Calculated properties

Crystal  Space group  Case  Method  Lowest optical phonon at the zone centre (negative if imaginary) [cm⁻¹]
RuCoIrSi6  P3m1  -  PET-OMat-S (machine-learned potential)  74.65
Ge$_{2}$Bi$_{2}$Te$_{5}$  Cm  -  SevenNet-0 (machine-learned potential)  -63.49
Ge$_{2}$SnTiO$_{6}$  P4/mmm  -  MACE-MPA-0 (machine-learned potential)  -248.9
In$_{4}$Ga$_{3}$AlN$_{8}$  P3m1  -  MACE-MPA-0 (machine-learned potential)  40.43
Ti$_{2}$CuZnSi$_{4}$  P-4m2  -  PET-OMAD-S (machine-learned potential)  133.8
In$_{3}$GaP$_{4}$  P-43m  -  LDA  65.42
In$_{2}$GaPAs$_{2}$  Imm2  +1.5% equibiaxial strain in (100)  r2SCAN  54.34
MgMnSb$_{2}$  P4/nmm  -  PET-OMat-S (machine-learned potential)  -53.53